PBEsol run on O4 Ti1 Zr1 (space group #26) finished: lattice parameter a = 3.853 Å, unit cell dimension b = 9.356 Å, c lattice constant = 6.126 Å, theoretical density = 3.054 g/cm³, average distance from each atom to its closest neighbor = 1.893 Å, mean interatomic distance between zirconium and its 5 nearest neighbouring atoms = 2.023 Å [measured: O4 Ti1 Zr1 (orthorhombic, Pbcn): density = 5.06 g/cm³]
PBEsol run on C2 Nb1 Ta1 (space group #123) finished: lattice parameter a = 3.142 Å, c lattice constant = 4.442 Å, theoretical density = 11.28 g/cm³, average distance from each atom to its closest neighbor = 2.221 Å, shortest interatomic contact = 2.221 Å
PBE run on Hg2 S1 Se1 (space group #156), -3% biaxial strain in the (0001) plane finished: lattice parameter a = 4.206 Å, c lattice constant = 7.283 Å
PBEsol run on Ge1 O4 Sn1 (space group #65), indium on the tin site, 1/4 substitution finished: lattice parameter a = 6.486 Å, unit cell dimension b = 6.622 Å, c lattice constant = 3.057 Å, mean distance between the dopant and its 6 nearest neighbours = 2.109 Å, change in average atomic volume = 1.527 %
PBEsol run on Cu1 Sb3 Zr2 (space group #115), silicon on the antimony site (5-fold site), Si doping level: 16.7% finished: lattice parameter a = 3.831 Å, mean distance between the dopant and its 5 nearest neighbours = 2.723 Å, change in average atomic volume = -1.521 %
PBEsol run on InAlAsSb (space group Pmm2), Si substituting for Al, 1 in 8 finished: lattice parameter a = 4.341 Å, unit cell dimension b = 4.320 Å, c lattice constant = 6.091 Å, mean distance between the dopant and its 4 nearest neighbours = 2.550 Å, change in average atomic volume = 0.179 %
PBEsol run on PdNiSi2 (space group Pmc21) finished: lattice parameter a = 3.376 Å, unit cell dimension b = 5.839 Å, c lattice constant = 5.346 Å, theoretical density = 6.974 g/cm³, average distance from each atom to its closest neighbor = 2.326 Å, shortest interatomic contact = 2.303 Å
PBE run on Al2 As2 La1 Rb1 (space group #6) finished: lattice parameter a = 5.661 Å, unit cell dimension b = 4.100 Å, c lattice constant = 8.875 Å
PBE run on Pb6SeTe5 (space group P-1), Sb substituting for Te (site 2 of 3), 1 in 10 finished: lattice parameter a = 4.563 Å, unit cell dimension b = 7.930 Å, c lattice constant = 12.18 Å, mean distance between the dopant and its 6 nearest neighbours = 3.180 Å, change in average atomic volume = -0.887 %
PBE+D3(BJ) run on In2 S1 Se1 (space group #8) finished: lattice parameter a = 6.857 Å, unit cell dimension b = 3.959 Å, c lattice constant = 8.476 Å, theoretical density = 5.106 g/cm³, average distance from each atom to its closest neighbor = 2.598 Å, mean interatomic distance between sulfur and its 3 nearest neighbouring atoms = 2.555 Å
PBE run on As1 Bi3 Ga4 (space group #38), sulfur on the arsenic site, 1/4 substitution finished: lattice parameter a = 4.463 Å, unit cell dimension b = 8.901 Å, c lattice constant = 12.55 Å, mean distance between the dopant and its 4 nearest neighbours = 2.625 Å, change in average atomic volume = 0.554 %
PBEsol run on LiNbO3-type MgSiO3 finished: lattice parameter a = 4.845 Å, c lattice constant = 12.43 Å, theoretical density = 3.958 g/cm³, average distance from each atom to its closest neighbor = 1.812 Å, mean interatomic distance between silicon and its 6 nearest neighbouring atoms = 1.811 Å [measured: MgSiO3 (high clinoenstatite (triclinic)): density = 3.075 g/cm³ (298 K)]
PBEsol run on Ge1 O8 Si3 (space group #81) finished: lattice parameter a = 4.954 Å, c lattice constant = 7.425 Å, theoretical density = 2.596 g/cm³, average distance from each atom to its closest neighbor = 1.636 Å, mean interatomic distance between germanium and its 4 nearest neighbouring atoms = 1.739 Å
PBEsol run on C5 Ti4 W1 (space group #166), phosphorus on the carbon site (site 2 of 3), P doping level: 6.67% finished: lattice parameter a = 3.071 Å, c lattice constant = 37.72 Å, mean distance between the dopant and its 6 nearest neighbours = 2.316 Å, change in average atomic volume = 3.049 %
PBE+D3(BJ) run on In1 Sb3 Se2 Te4 (space group #1), sulfur on the selenium site (next to 1 In and 2 Sb), 1/6 substitution finished: lattice parameter a = 4.191 Å, unit cell dimension b = 7.190 Å, c lattice constant = 10.10 Å, mean distance between the dopant and its 3 nearest neighbours = 2.665 Å, change in average atomic volume = -0.433 %
PBEsol run on fcc Ni finished: lattice parameter a = 3.464 Å, theoretical density = 9.383 g/cm³, average distance from each atom to its closest neighbor = 2.449 Å, mean interatomic distance between nickel and its 12 nearest neighbouring atoms = 2.449 Å [measured: a = 3.52 Å (fcc, 298 K), density = 8.9 g/cm³ (cubic, 293 K)]